First-principles data

[RPBE on r2SCAN geometries] Y on Pd's site in amorphous Pd80Si20, mean over sites (remark: not checked against measurements; a learned potential made the glass; only 1 site gave a value; sites were chosen for an easy hop of the host's atom): vacancy binding energy, E_b, with a neighbouring Pd vacancy (positive if attractive) = 0.54 eV